compound & space group & case & functional & remark & result \\
\hline
Zr(NMe2)4 adsorbed on bare Ge(100), with buckled dimers (p(2×2)) & - & coverage 0.78 per nm², intact & rev-vdW-DF2//r2SCAN+rVV10 & the same calculation in r2SCAN+rVV10 missed its lab check & adsorption energy E$_{ads}$ (negative = exothermic) -2.36 eV \\
polar orthorhombic (Pca21) HfO2 with Ca on 3.12% of the cation sites, compensating vacancies on 1.56% of the O sites and uncompensated vacancies on 1.56% of the O sites & - & stress-free, one quasi-random Hf31CaO62 cell, uniform polarization reversal through the tetragonal structure & PBEsol & not checked against measurements & energy barrier to polarisation reversal, ΔE$_{b}$ 68.5 meV per formula unit; energy difference between the reversed and initial states at fixed dopant positions 23.5 meV per formula unit; spontaneous polarisation along c, taken as half the switched charge 50.0 μC/cm2 \\
Al$_{2}$O$_{3}$ on InGaZnO$_{4}$ (both amorphous) & - & O vacancy with added N (charge 0; spin moment 1 μB; 0.6 Å into the amorphous InGaZnO4 from the interface; nearest its centre are N at 0.0 Å, Al at 1.8 Å and Ga at 2.0 Å) in a stack & PBEsol on HSE06 geometries & atoms' shifts narrowly missed their lab check; one small model of the interface & defect-induced initial-state O 1s core-level shift for one atom 3.3 Å from the defect center -0.23 eV; defect-induced initial-state O 1s core-level shift for one atom 3.7 Å from the defect center -0.19 eV; defect-induced initial-state In 3d core-level shift for one atom 3.8 Å from the defect center -0.12 eV \\
gaseous W(CO)4(NCMe)⁺ & - & cation of: (acetonitrile)tetracarbonyltungsten & ωB97M-V//ωB97X-D3(BJ) & - & GS spin multiplicity 2 \\
am-In$_{2}$O$_{3}$ & - & In atom (bonded to 4 O; 2.77 Å from the defect) at an O vacancy (charge +2; the missing O was bonded to 3 In; nearest metals In at 2.4 Å, In at 2.6 Å, In at 2.8 Å, In at 3.8 Å and In at 3.9 Å) & r2SCAN & not checked against measurements; a learned potential made the glass; without the cell's charged background, about 0.2 eV higher per unit of positive charge; with the core hole its sign may differ & In 1s binding energy shift without final-state effects, relative to the In average in the defect-free film 0.44 eV; initial-state In 1s core-level shift (CLS) from the same atom's binding energy in the pristine structure 0.32 eV \\
two-atom system of uncharged Xe and Ir in free space & - & lowest electronic state found, classical scattering by the repulsive part of the potential, by centre-of-mass energy & scalar-relativistic LDA & not checked against measurements & momentum-transfer cross section at 100 eV 5.70 Å²; momentum-transfer cross section at 300 eV 3.81 Å²; momentum-transfer cross section at 1000 eV 2.22 Å²; momentum-transfer cross section at 3000 eV 1.25 Å² \\
amorphous In-Ga-Zn oxide (In:Ga:Zn = 2:1:1) & - & O atom (neighbours Ga at 1.87 Å (which has 5 O), In at 2.09 Å (4 O), In at 2.19 Å (5 O); 1.52 Å from the defect) at an O vacancy (charge +2; the missing O was bonded to 2 In, 1 Ga and 1 Zn; nearest metals In at 2.1 Å, Zn at 2.4 Å, Ga at 2.4 Å, In at 2.7 Å and In at 3.5 Å), 1 eV broadening, energy scale calibrated to ZnO's measured peak & r2SCAN with half a core hole & such values missed their lab check; a learned potential made the glass; the structure isn't a minimum in HSE06 & O K-edge XAS peak position (5th of 5 peaks) 547.4 eV \\
cobalt impurity at the CSL Σ5 (210)[001] symmetric tilt boundary in fcc rhodium & - & one solute atom per 0.81 nm² & r2SCAN & not checked against measurements; the host has moments that may be an artifact & solute segregation energy at the fracture surface, lowest-energy site of both surfaces, relative to a substitutional site in bulk Rh (negative means attraction to the surface) -0.43 eV \\
GeS$_{2}$ in non-crystalline form & - & one Ar atom, at one cell's lowest site, centred 3.35 Å from the nearest atom of the undisturbed glass, closest contact Ar to S 3.40 Å & rev-vdW-DF2 on r2SCAN+rVV10 geometries & not checked against measurements; a learned potential made the glass & insertion energy (from the gas phase, negative when bound) -0.17 eV \\
GeLuPt & Pnma & r2SCAN structure, axes b < a < c & PBEsol & - & ballistic-limit conductance per cross-sectional area, current crossing the (001) plane 0.338 ×10¹⁵ S/m²; ballistic-limit conductance per cross-sectional area, current crossing the (100) plane 0.405 ×10¹⁵ S/m²; ballistic-limit conductance per cross-sectional area, current crossing the (010) plane 0.552 ×10¹⁵ S/m²; ballistic-limit conductance per cross-sectional area, current crossing the (110) plane 0.507 ×10¹⁵ S/m²; ballistic-limit conductance per cross-sectional area, current crossing the (101) plane 0.382 ×10¹⁵ S/m²; ballistic-limit conductance per cross-sectional area, current crossing the (011) plane 0.513 ×10¹⁵ S/m² \\
gas-phase reaction Ga(OEt)3 → GaH(OEt)2 + MeCHO & - & - & transition-state theory on ωB97M(2)//PBE0-D3(BJ) & not checked against measurements & log10 of the first-order rate coefficient at the high-pressure limit, in s⁻¹, at 200 °C -3.8; log10 of the first-order rate coefficient at the high-pressure limit, in s⁻¹, at 300 °C -0.7; log10 of the first-order rate coefficient at the high-pressure limit, in s⁻¹, at 400 °C 1.5 \\
the reaction ZnCl* → Zn* + Cl* on Mo(110) & - & - & optB88-vdW//rev-vdW-DF2 & the same calculation in rev-vdW-DF2 missed its lab check & transition-state energy relative to the adsorbed reactant 0.06 eV \\
clean (110)-oriented InP surface & - & S atom (bonded to H and C, and to In of the surface) of intact adsorbed EtSH, coverage 0.68 per nm² & PBEsol ΔSCF on r2SCAN+rVV10 geometries & not checked against measurements & S 2p3/2 BE shift from S bonded to H and C in ethyl mercaptan vapor -0.62 eV \\
gas-phase reaction Al(iPr-amd)(CH3)2 → Al(CH3)3 + CH3CH(CH3)NCNCH(CH3)CH3 & - & iPr-amd: N,N'-diisopropylacetamidinate & transition-state theory on ωB97M(2)//PBE0-D3(BJ) with Lindemann falloff & the same calculation in ωB97M-V missed its lab check on main-group rates; the saddle lies below the separated products; a bond opens before this saddle, over an unknown barrier & log10(k$_{max}$ / s⁻¹) at 300 °C in 100 Pa N$_{2}$, with k$_{max}$ an upper bound on the rate constant -9.7 \\
alpha-Al2O3 & R-3c & C on O's site, charge +3, spin 1/2, about C1 symmetry, nucleus: Al with 5 O at 1.85 to 1.97 Å and 1 C at 2.18 Å, 2.18 Å from the atom with the most spin & r2SCAN on HSE06 geometries & - & ²⁷Al C$_{Q}$ 4.97 MHz; ∫(ρ↑ − ρ↓) dV over the atom's Voronoi cell 0.027 electrons \\
reaction AlH3I* + Cu* → AlH2I* + CuH* on Cu(111) & - & - & rev-vdW-DF2 & - & length of the breaking Al-H bond in the transition state 2.07 Å; H–Cu distance in the transition state, forming bond 2.36 Å; rigid-slab imaginary frequency at the first-order saddle point, given as a positive number 123 1/cm; net Bader charge of the adsorbate at the transition state 0.02 e; ZPE correction to E$_{a}$,fwd -0.04 eV \\
amorphous multicomponent oxide with In, Ga and Zn cations in a mole ratio of 5:1:3 & - & Zn atom (bonded to 4 O and 1 H; to 4 O without the defect; 1.94 Å from the defect) at interstitial H (charge -1; as H on metal; nearest metals Zn at 1.7 Å, Zn at 1.8 Å, Zn at 1.9 Å, In at 3.3 Å and In at 3.3 Å) & HSE06 on r2SCAN geometries & such values missed their lab check; a learned potential made the glass; usually not the lowest form at this charge & C_Q(⁶⁷Zn) 12.7 MHz \\
AlH$_{2}$(N(CH$_{3}$)$_{2}$)/RuAl(100) (Al-terminated) & - & - & rev-vdW-DF2 & this method missed its lab check on binding energies & G$_{ads}$ (harmonic), 10 Pa, 200 °C -1.28 eV; G$_{ads}$ (harmonic), 10 Pa, 300 °C -0.99 eV; G$_{ads}$ (harmonic), 10 Pa, 400 °C -0.71 eV \\
gas-phase reaction BHF2 → BF2 + H & - & - & a collision-limit estimate on CCSD(T)//PBE0-D3(BJ) & not checked against measurements & log10 k$_{∞}$ (s⁻¹), upper bound, 200 °C -33.5; log10 k$_{∞}$ (s⁻¹), upper bound, 300 °C -24.7; log10 k$_{∞}$ (s⁻¹), upper bound, 400 °C -18.5 \\
diamond (C) & - & Mo$_{\mathrm{i}}$ center, neutral & HSE06 (partly with r2SCAN force constants) + T-matrix and Boltzmann transport & the same calculation in r2SCAN missed its lab check; from a small supercell, whose images affect the defect strongly & lattice thermal conductivity at 300 K for a defect concentration of 1 × 10¹⁷ cm⁻³ 2570 W/(m K); lattice component of the thermal conductivity at 300 K with 1 × 10¹⁸ defects per cm³ 2310 W/(m K); phonon thermal conductivity at 300 K and a defect density of 1 × 10¹⁹ cm⁻³ 1420 W/(m K); phonon thermal conductivity at 300 K and a defect density of 1 × 10²⁰ cm⁻³ 444 W/(m K) \\
one Cs atom on unsupported monolayer h-BN with one missing N atom & - & where it lands from above & r2SCAN+rVV10 & this method missed its lab check & z − z$_{mid}$, with z$_{mid}$ the mid-plane of the sheet 2.88 Å \\
the reaction SiCl3* → SiCl2* + Cl* on Si-terminated NiSi2(111) & - & - & harmonic transition-state theory on optB88-vdW//rev-vdW-DF2 & the same calculation in rev-vdW-DF2 missed its lab check on barriers & log10 of the forward rate constant in s⁻¹ at 200 °C 2.7; log10 of the forward rate constant in s⁻¹ at 300 °C 4.4; log10 of the forward rate constant in s⁻¹ at 400 °C 5.6; 300 °C reverse rate constant per site at unit coverages, log10(k/s⁻¹) 4.7 \\
unsupported (112) nanosheet comprising 7 cationic layers of t-ZrO$_{2}$ (P42/nmc) & - & indexed on a 3.6 × 3.6 × 5.2 Å cell, bare & r2SCAN+rVV10 & the same calculation in HSE06 missed its lab check; the k-mesh can miss a band edge & ionisation energy from the bulk band edge (mean of both faces) 7.17 eV \\
zinc blende GeSi & - & Ta$_{\mathrm{Si}}$ center, an ordered alloy, net spin 0 μB at charge +1 and 1 μB at charge 0, in a metastable form at charge +1 & r2SCAN & one charge would lose its carrier to a band; this method missed its lab check & (1+/0) donor level above the valence band -0.02 eV; (1+/0) donor level below the conduction band 0.80 eV \\